| crystal | case | method | remark | result |
|---|---|---|---|---|
| dissociation of adsorbed SiCl3N(CH3)2 into adsorbed N(CH3)2 and SiCl3 on the (110) surface of tetragonal MoSi2, Mo/Si-terminated | - | RPBE//rev-vdW-DF2 | not checked against measurements | ΔE_rxn (species adsorbed separately) -0.34 eV |
| amorphous Ga-Zn oxide (Ga:Zn = 2:1) | O atom (bonded to 2 Ga and 2 Zn; 2.54 Å from the defect) at an O vacancy (charge 0; the missing O was bonded to 2 Ga and 1 Zn; nearest metals Ga at 1.7 Å, Zn at 1.7 Å, Ga at 2.4 Å, Ga at 3.2 Å and Ga at 3.5 Å) | r2SCAN | not checked against measurements; a learned potential made the glass; with the core hole its sign may differ | ΔE_B(O 1s, initial state) with respect to the pristine-film O average 0.80 eV; O 1s binding energy shift in the initial-state approximation, relative to the same atom without the defect 0.29 eV |
| (001)-oriented SrZrO3/BaZrO3 perovskite superlattice | 1/1 cation-layer repeat, stress σ = 0, SG P21/m, axes a_pc ≤ b_pc | PBEsol on r2SCAN+rVV10 geometries | not checked against measurements; its symmetry isn't settled | avg. Sr Born effective charge (BEC, aa component) 2.48 e; average Z*_bb(Sr) 2.58 e; average Born effective charge of Sr along the c axis 2.61 e; avg. Ba Born effective charge (BEC, aa component) 2.61 e; average Z*_bb(Ba) 2.81 e; average Born effective charge of Ba along the c axis 2.62 e |
| the reaction MoO2(acac)2* → MoO2(acac)* + acac* on Mo(110) precovered with 11.4 Si per nm² | 1.75 nm² cell, acac: acetylacetonate | RPBE//rev-vdW-DF2 | the barrier may be too high, as the path starts above the reactants' lowest state; DFT didn't follow the whole path; it binds differently on the clean surface | ΔE_a,app (covered − clean), with gas-phase reference states 2.69 eV |
| hydroxylated α-Al2O3(0001), with 15.3 bridging OH per nm² | reaction O-H* + NbF5 → O-NbF4* + HF (first ligand exchange), 1.37 nm² cell | r2SCAN+rVV10 | - | energy of the slab's highest occupied state with respect to vacuum prior to reaction -5.57 eV; vacuum-aligned lowest empty level of the slab before the surface reaction -0.59 eV; out-of-plane dipole moment change per cell from the starting surface to the transition state (outward positive) -1.19 e Å |
| amorphous indium gallium oxide with an atomic In:Ga ratio of 1:2 | O atom (bonded to 1 In and 2 Ga at 1.83 to 2.09 Å) (the 2nd highest in coupling of 3 such), quenched sample no. 6, free of defects | r2SCAN with semicore states | such values missed their lab check; a learned potential made the glass | electric quadrupole coupling constant C_Q of the O-17 nucleus 5.50 MHz |
| fluorinated ZnO(10-10) in the wurtzite structure, 11.9×10¹⁴ F/cm² | ligand transfer F* + BCl3 → Cl* + BFCl2, which hands Cl to a top Zn atom (originally bonded to 4 F and 1 O; already with 1 Cl in place of as many F), 1.34 nm² surface cell | rev-vdW-DF2//r2SCAN+rVV10 | not checked against measurements; the surface is metastable, as it has a lower form | ΔE of the deepest bound state found vs. the separated reactants -1.66 eV; reaction energy from the most stable bound state found to the separated products 0.68 eV |
| α-cristobalite SiO2(101) with 4.9 NH2 per nm² | etch step (*O)SiF3 + HF(g) + H2O(g) → *OH + H2O(g) + SiF4(g) (HF breaking the last Si-O back bond, with H2O as the proton's relay; once the site has reacted with 2 HF), 1.63 nm² surface cell | HSE06-D3(BJ)//r2SCAN+rVV10 with a CCSD(T) cluster correction | not checked against measurements; a proton is already shared or passed in the adsorbed state; the surface is metastable, as it has a lower form | E_coads (both molecules before reaction, negative when bound) -1.04 eV |